Computed values

Formula, Case, Functional, Remark, Isotropic ²⁹Si hyperfine coupling a [MHz], Axial ²⁹Si hyperfine coupling b (A∥ = a + 2b) [MHz]
c-Si, "interstitial Ir (Ir_i), charge 0, spin 1/2, about Cs symmetry, nucleus: Si with 4 Si at 2.33 to 2.37 Å, 2.33 Å from the atom with the most spin", r²SCAN on HSE06 geometries, the isotropic part lacks core polarization, 7.51, 0.58